trigonal LiSrZnF₆ [P312] | LDA | mean density of states in a window of roughly ±0.2 eV centred on EF: 1.031 states/eV per atom
tetragonal Mn₂NiAl₃(110) [P4/mmm], 5.9 Å slab | WC | mean density of states in a window of roughly ±0.2 eV centred on EF: 0.671 states/eV per atom | maximum local spin moment: 3.612 Bohr magnetons
rhombohedral Nb₂Co₃Cu [R3̄m], neutral Cu(Nb) defect, vs. pure elements, 24 atoms/cell | HSE06 (remark: doubtful: it includes the strain energy of another functional's geometry) | defect formation energy: -9.4 eV
Zn8S3Te5 [Pm], neutral Zn vacancy (site 7 of 8), 32-atom cell, from the pure elements | r2SCAN | defect formation energy: 2.5 eV
CdSn5Te6 [C2/m], Bi substituting for Sn (site 1 of 3), 1 in 15 | SevenNet-0 (machine-learned potential) | substitution energy: 0.2 eV
rhombohedral Sc₂SiTe [R3̄m] | PET-MAD-S 1.6 (machine-learned potential) | enthalpy of formation: -1.1 eV/atom
In4N3As [P3m1], (11-20) surface, 7.3 Å film | HSE06 | ionization energy: 5.1 eV
2H-CuAlO2 [P63/mmc] | HSE06 | calculated band gap Eg: 3.5 eV
orthorhombic ordered In₂SSe₀.₅Te₁.₅ [Imm2] | PBEsol | atomic volume: 26 Å^3/atom
cubic ZrBi [P2₁3], neutral Bi(Zr) defect, supercell size: 32 atoms, chemical potential limit: Zr-rich | SevenNet-l3i5 (machine-learned potential) | defect formation energy: 2.1 eV
Ga3Al5P8 [Amm2] | DD-PBE0 | calculated largest Eg near the Fermi energy: 2.228 eV | calculated HOMO-LUMO energy gap ΔEHL: 2.228 eV
orthorhombic ScAlTiO₅ [Cmc2₁], S(O) defect (site 4 of 5), on 1 of 30 sublattice sites | HSE06 | calculated largest Eg near the Fermi energy: 3.913 eV | calculated HOMO-LUMO energy gap ΔEHL: 3.913 eV